First-principles data

HSE run on rutile GeO₂, Ge-site Cu (Cu_Ge), +1 charge state, total spin 2, close to C2v finished: total copper spin population = 1.12 electrons, total germanium spin population = -0.04 electrons, total oxygen spin population = 2.92 electrons
HSE run on monoclinic HfO2 (P21/c), S on O's site next to interstitial Cu, charge 0, spin 1/2, on the O site with 3 Hf at a mean 2.08 Å, about C1 symmetry (remark: this charge is never the stable one) finished: total copper spin population = 0.28 electrons, total hafnium spin population = 0.36 electrons, total oxygen spin population = 0.36 electrons, total sulfur spin population = 0.01 electrons